Computed values

Formula  Method  Remark  Magnetic moment [μB/atom]
perovskite potassium vanadium trifluoride  PBEsol+U  not the ground state  0.60